Computed values

transition-state theory on optB88-vdW//r²SCAN+rVV10 run on a-HfO₂ slab with 6.7 surface OH per nm², reaction Hf(OiPr)4 → Hf(OiPr)3* + OiPr* (Hf(OiPr)4 = tetraisopropoxohafnium), surface cell area 2.39 nm², p = 10 Pa (remark: r2SCAN+rVV10 missed its lab check on sticking probabilities; one patch of a glass that a learned potential made; other bonds change too; the saddle may be that of another motion; with estimated vibrations) finished: log10 of the rate constant of the reaction from the adsorbed state in s⁻¹ (250 °C) = -2.0